Q: What does optB88-vdW//rev-vdW-DF2 give for atomic Br adsorbed on Al-terminated D023-ZrAl3(110) (remark: the same calculation in rev-vdW-DF2 missed its lab check)?
A: The energy of adsorption (negative = exothermic) is -3.62 eV and the energy of formation from HBr(g) and H₂(g) is -1.99 eV.

Task: estimate the r²SCAN on r²SCAN+rVV10 geometries result for a slab model of the antipolar orthorhombic Pbca ZrO₂ (010) surface (free-standing, 6 cation layers) (2 adsorbed HF per face per 51 Å² surface unit cell, indices based on a 10.1 × 5.3 × 5.1 Å unit cell) (remark: not checked against measurements; the bare film is only metastable).
Answer: E_ads per HF on the clean slab (negative if exothermic) -2.608 eV

Q: What does HSE06-D3(BJ)//r²SCAN+rVV10 give for the reaction FeCl2* + F* + HCl(g) → FeCl3* + HF(g) at a top Fe atom (originally bonded to 5 F) on FeF₃(011̄2) at its fivefold site (1.33 nm² supercell) (remark: not checked against measurements; a state may be metastable)?
A: The energy change on ligand uptake is 0.70 eV.

Q: What does rev-vdW-DF2 give for the surface reaction cyclo[CH₂CH₂CH₂CHCH](ads) → cyclo[CH₂CH₂CHCHCH](ads) + H(ads) on Ti₅Si₃(0001) with mixed Si/Ti termination (remark: this method missed its lab check; the program warned about an electronic state)?
A: The reaction barrier measured from the adsorbed reactant is 0.68 eV and the transition-state energy referenced to the vapor-phase reactant is -1.31 eV.

Q: What does collision theory for hard spheres 5 Å across give for the abstraction reaction MoF₆ + GeH₃ → MoF₅ + GeH₃F in the gas phase (remark: not checked against measurements; no saddle was found, and the real rate may be far lower)?
A: The upper-bound log₁₀[k∞(100 °C)/(cm³ molec⁻¹ s⁻¹)] is -9.5, the upper-bound log₁₀[k∞(200 °C)/(cm³ molec⁻¹ s⁻¹)] is -9.5, the upper-bound log₁₀[k∞(300 °C)/(cm³ molec⁻¹ s⁻¹)] is -9.4 and the upper-bound log₁₀[k∞(400 °C)/(cm³ molec⁻¹ s⁻¹)] is -9.4.

Q: What does HISS give for a Mn_Ga-Hᵢ pair in wurtzite gallium nitride (μ_tot(q = +2) = 3 μB, μ_tot(q = +1) = 4 μB) (remark: the pair isn't bound at some charges; such values missed their lab check)?
A: The relaxation energy in charge state +2, from the equilibrium geometry of charge state +1 is 0.66 eV, the Huang–Rhys factor S for relaxation in charge state +2 from the geometry of charge state +1 is 15, the 1D effective phonon energy ħΩ, charge +2, +2/+1 CCD is 39 meV, the relaxation energy in charge state +1, from the equilibrium geometry of charge state +2 is 0.84 eV, the Huang–Rhys factor S for relaxation in charge state +1 from the geometry of charge state +2 is 18 and the 1D effective phonon energy ħΩ, charge +1, +2/+1 CCD is 42 meV.

Task: estimate the HSE06 hybrid DFT result for Co_Si in zinc-blende SiGe (an ordered alloy, charge -2, spin 3/2, about Td symmetry, nucleus: Ge with 4 Si at 2.39 to 2.41 Å, 6.05 Å from the atom with the most spin, mean of 12 alike) (remark: the isotropic part lacks core polarization).
Answer: ⁷³Ge principal hyperfine coupling constant of smallest magnitude -1.80 MHz, germanium-73 hyperfine tensor eigenvalue with the middle absolute value -1.83 MHz and largest-magnitude principal value of the ⁷³Ge hyperfine tensor -2.35 MHz

Q: What does r2SCAN meta-GGA give for a Ga atom (bonded to 4 O; 3.80 Å from the defect) at an O vacancy holding two H (charge 0; as two H on metals; the missing O was bonded to 2 Ga and 1 Zn; nearest metals Ga at 1.8 Å, Ga at 1.9 Å, Zn at 2.4 Å, Zn at 2.6 Å and Ga at 3.4 Å) in amorphous Ga-Zn oxide (Ga:Zn = 1:1) (remark: such values missed their lab check; a learned potential made the glass; includes a lasting rearrangement of the glass; the sign means little, as η is near 1)?
A: The gallium-71 quadrupolar coupling C_Q is -9.6 MHz and the η (EFG) is 0.94.

Task: estimate the r²SCAN+rVV10//rev-vdW-DF2 result for the reaction Ni(cyclo[CCHCHCHCH])(Cp)* → Ni(Cp)* + cyclo[CCHCHCHCH]* on Ni/Si-terminated NiSi(010) (axes b < a < c) (remark: the same calculation in rev-vdW-DF2 missed its lab check; an adsorbate's ring lies on the surface, and has nearly left its metal; the surface itself rearranges; the barrier may be far too high, as the path may not begin at the reactant's lowest pose).
Answer: reaction barrier measured from the adsorbed reactant 0.47 eV

Task: estimate the RPBE//rev-vdW-DF2 result for Si(CH₃)₃(OC(CH₃)(CHC(CH₃)(O)))* → acac* + Si(CH₃)₃* on Co(0001) (acac: acetylacetonate).
Answer: transition-state energy referenced to the vapor-phase reactant 2.09 eV

Q: What does HISS give for a regular Si atom (as a self-trapping site) near the interface of SiO2 on the polar faces of 4H-SiC (model 3) (interface 2, 4H-SiC (0001̄) (C face)/amorphous SiO₂, d = 1.9 Å into the SiO₂, site bonded to 4 O atoms) (remark: one site in one model; shallow levels aren't counted)?
A: The energetically favored charge state across the whole 4H-SiC bandgap is 0.00 e.

Q: What does RPBE on r²SCAN geometries give for interstitial Ge in amorphous Zr₄₁Si₁₁N₄₈ (initially placed in the largest voids and relaxed, averaged over sites) (remark: not checked against measurements; a learned potential made the glass; an estimate, as the glass settled further at some sites)?
A: The insertion energy relative to bulk Ge is 0.43 eV.

Q: What does harmonic transition-state theory on rev-vdW-DF2 give for the bond-breaking step HCOOH* → COOH* + H* on iodine-precovered molybdenum (110), 5.3 I nm⁻² (supercell area of 1.12 nm²) (remark: this method missed its lab check on clean surfaces' barriers; the barrier may be too high, as the path starts above the reactants' lowest state; the layer rearranges into a higher form than its reference, and a lower one may exist; any barrier to entering the layer is left out)?
A: The log10 of the probability of reaction per impinging gas molecule at 300 °C, provided the layer does not block it is -0.2.

Task: estimate the r²SCAN+rVV10 result for a slab model of the antipolar orthorhombic Pbca Hf₀.₅Zr₀.₅O₂ (201) surface (free-standing, 8 cation layers) (orientation given in the axes of a 10.0 × 5.2 × 5.1 Å cell, Hf planes alternating with Zr planes, 3 H₂O per surface, in-plane cell area 75 Å²) (remark: not checked against measurements; sensitive to the arrangement of H).
Answer: abs. face-to-face vacuum-level offset 0.36 eV and ionisation potential shift relative to the clean slab (measured from the bulk valence band maximum, averaged over the two faces) 0.63 eV

Task: estimate the r²SCAN+rVV10 result for the reaction Si-C + HCl → Si-Cl + H-C of one molecule with one Si-C bond in amorphous SiOCN with 11% H (modelled as Si40O40N18C10H14) (at one 1.98 Å bond picked for a low transition state, with the attacked Si bonded to 3 O and 1 C, and the leaving C to 2 H and 2 Si at angles of 101°, 102° and 140° to the bond, in the product) (remark: the glass is a bond-switching model).
Answer: leaving-group distance d(Si–C_lg) at the attacked Si 4.65 Å, d(Si–Cl) between the attacked atom and the Cl from the molecule 2.02 Å, distance between the Cl of the molecule and the transferred H 3.07 Å and distance between the leaving C and the transferred H 1.10 Å

Q: What does PBE0-D3(BJ)/SMD//B3LYP-D4 give for the wet-etch step in which HF in water breaks the Si-O bond of the SiO₂ cluster model Si(OH)₃-OSi(OH)₃ (no extra explicit waters, [etchant] = 1 mol/L, by an associative mechanism) (remark: this method missed its lab check)?
A: The ΔG of the reactant complex vs. separated reactants (25 °C) is -0.4 kJ/mol, the G(TS1) − G(separated reactants) for Si–F bond formation with H transfer at 25 °C is 93.4 kJ/mol, the Gibbs free energy of the intermediate (adduct) relative to the separated reactants at 25 °C is 7.2 kJ/mol, the G(TS2) − G(separated reactants) for Si–O bond breaking with H transfer at 25 °C is 93.1 kJ/mol and the Gibbs energy ΔG of the post-reactive complex relative to the reactants at infinite separation (25 °C) is -9.3 kJ/mol.